Computed values

compound; case; functional; remark; result
stepped Rh(211) with one Rh atom at a depth of 0.7 Å replaced by S; S relaxes off the site; rev-vdW-DF2; metastable, as a structure with a displaced host atom lies over 1 eV lower; "S height above the topmost atoms of the clean surface 0.58 Å; S offset from the lattice site 1.54 Å; shortest S–Rh distance 2.20 Å; S Bader charge -0.26 e; maximum host-atom displacement 0.43 Å"
substitutional S at the Mo site 3.1 Å below the Si-terminated (112) surface of tetragonal MoSi2; S relaxes off the site; rev-vdW-DF2; -; "S height above the topmost atoms of the clean surface -2.28 Å; S offset from the lattice site 0.96 Å; shortest S–Si distance 2.24 Å; shortest S–Mo distance 2.53 Å; S Bader charge -1.23 e; maximum host-atom displacement 0.41 Å"
S in place of one Si atom in the top plane of the Co/Si-terminated CoSi(100) surface; S relaxes off the site; rev-vdW-DF2; -; "S height above the topmost atoms of the clean surface 0.80 Å; S offset from the lattice site 1.15 Å; shortest S–Co distance 2.14 Å; S Bader charge -0.48 e; maximum host-atom displacement 0.18 Å"
single sulfur solute atom on a substitutional site 1.9 Å below the (100) surface of palladium; S relaxes off the site; rev-vdW-DF2; -; "S height above the topmost atoms of the clean surface -0.76 Å; S offset from the lattice site 1.17 Å; shortest S–Pd distance 2.26 Å; S Bader charge -0.10 e; maximum host-atom displacement 0.17 Å"